First-principles data

Within binary-encounter-Bethe (BEB) theory on Hartree-Fock orbitals with an ωB97M-V threshold, gaseous AlMe3(OH2) (name: aquatrimethylaluminium) (remark: not checked against measurements) is found to have a peak total electron-impact ionization cross section of 14.8 Å² and an electron energy at the peak of the ionization cross section of 70 eV.